Computed values

At the r2SCAN level, MgBeSiO4 (space group Pnma) (no spin) shows a volume of 9.9 Å³/atom. According to HSE06, YTa3O6 (space group P63/mcm) has a calculated band gap of 2.24 eV. According to r2SCAN, Zn2Sc2O5 (space group R3m) has a lattice thermal conductivity along a at 300 K by the Boltzmann equation in r2SCAN of 11.86 W/(m K), a lattice thermal conductivity along b at 300 K by the Boltzmann equation in r2SCAN of 11.86 W/(m K), a lattice thermal conductivity along c at 300 K by the Boltzmann equation in r2SCAN of 8.16 W/(m K), a free path beyond which half of the heat is carried at 300 K by the Boltzmann equation in r2SCAN of 32.8 nm, a mean lattice thermal conductivity with one isotope of each element at 300 K by the Boltzmann equation in r2SCAN of 10.81 W/(m K) and a share of the heat-carrying phonons' scattering that is by four-phonon collisions at 300 K by the Boltzmann equation in r2SCAN of 8.2 %. According to r²SCAN+U, NiB4O7 (space group P6522) has a volume of 7.6 Å³/atom. According to Boltzmann equation in r²SCAN+U, TaV3O4(PO4)4 (space group P4) (temperature: 300) has a mean lattice thermal conductivity at 300 K by the Boltzmann equation in r2SCAN+U of 6.19 W/(m K), a lattice thermal conductivity in r2SCAN+U at 300 K in the worst direction of 3.31 W/(m K), a ratio of the lattice thermal conductivity in r2SCAN+U at 300 K in the best direction to that in the worst of 2.3, a mean width of the phonons, as a share of their frequency, in r2SCAN+U at 300 K of 1.3 % and a share of the lattice thermal conductivity that is tunnelling between modes at 300 K by the Boltzmann equation in r2SCAN+U of 7.22 %. At the r2SCAN level, RhIrSb2S2 (space group P21) shows a density of 8.94 g/cm³, an energy above competing phases of -1 meV/atom and a cohesive energy of 4.56 eV/atom. According to r²SCAN+rVV10, Dy4ScS7 (space group C2/m) has a bulk modulus of 89 GPa. At the r2SCAN level, LiCuFeSnS4 (space group Pm) shows a magnetic moment of 0.00 μB/atom. At the HSE06 level, Sr3In2O6 (space group I4/mmm) shows a calculated least direct gap of 3.22 eV, a density of 5.66 g/cm³ and an energy above competing phases of 74 meV/atom. According to Boltzmann equation in PET-MAD, on a structure that the potential relaxed and DFT didn't, BiCuO2 (space group P21/m) (temperature: 300) has a mean lattice thermal conductivity at 300 K by the Boltzmann equation in a learned potential of 4.60 W/(m K), a lattice thermal conductivity in its best direction at 300 K by the Boltzmann equation in a learned potential of 6.04 W/(m K), a lattice thermal conductivity in its worst direction at 300 K by the Boltzmann equation in a learned potential of 3.02 W/(m K), a ratio of the best direction's lattice thermal conductivity to the worst's at 300 K by the Boltzmann equation in a learned potential of 2.00, a mean lattice thermal conductivity with one isotope of each element at 300 K by the Boltzmann equation in a learned potential of 4.61 W/(m K) and a mean width of the phonons, as a share of their frequency, at 300 K by the Boltzmann equation in a learned potential of 3.52 %. At the r²SCAN+U level, W3TeO12 (space group P1) shows a static dielectric constant of 148.6. According to r²SCAN+DMFT at 600 K with no U on the anions, paramagnetic, at long wavelengths, Nb2V4O9 (space group P-1) has a long-wave refractive index by DMFT of 2.73. At the HSE06+D3 level, NaGeN (space group R3m) shows a calculated band gap of 2.82 eV. According to r²SCAN's bands fitted to HSE06's (with spin-orbit coupling), ZrIBr (space group Cm) (temperature: 900, bands: hse06, doping: 19) has a band gap of the bands used, in HSE06 with spin-orbit coupling, negative for an overlap of 0.94 eV. At the r2SCAN level, Ca4IrIn (space group C2/c) shows a mean ε2 of the transitions between bands from 800 to 2500 nm of 36.9, a mean absorption of a small sphere in water from 700 to 1350 nm of 6.3 μm² per μm³ and a mean absorption of a small sphere in water from 400 to 700 nm of 30.9 μm² per μm³. At the r²SCAN+D4 level, W2Si3As3SeS3 (space group P-6) shows a bulk modulus of 41 GPa. At the r2SCAN level, CaAl2C2 (space group P-3m1) shows a shear modulus of 117 GPa and a Young's modulus of 271 GPa. At the r²SCAN+D4 level, SbBrF2 (space group P21/c) shows a magnetic moment of 0.00 μB/atom. At the r²SCAN+U level, TlPbCuSiO4 (space group P21) shows a formation energy of -1.76 eV/atom. According to r²SCAN+U, VSiO3 (space group R-3) (temperature: 300) (remark: without scattering by spins) has a lattice thermal conductivity in its best direction at 300 K by the Boltzmann equation in r2SCAN+U of 33.02 W/(m K), a mean lattice thermal conductivity with one isotope of each element at 300 K by the Boltzmann equation in r2SCAN+U of 32.53 W/(m K), a lattice thermal conductivity along a at 300 K by the Boltzmann equation in r2SCAN+U of 33.02 W/(m K), a lattice thermal conductivity along b at 300 K by the Boltzmann equation in r2SCAN+U of 33.02 W/(m K) and a lattice thermal conductivity along c at 300 K by the Boltzmann equation in r2SCAN+U of 31.33 W/(m K). At the r2SCAN level, Sn3W2O9 (space group P63/m) shows a density of 5.24 g/cm³ and a cohesive energy of 5.53 eV/atom. According to r2SCAN, the (11-22) surface of Sc2MoTc3 (space group P63/mmc) has a surface energy of 2.42 J/m2. At the r2SCAN level, Cu15Zn8GeS24 (space group P3m1) shows a bulk modulus of 84 GPa. According to r2SCAN, Mn3Al5 (space group I4/mmm) has a shear modulus of 86 GPa and a Young's modulus of 200 GPa.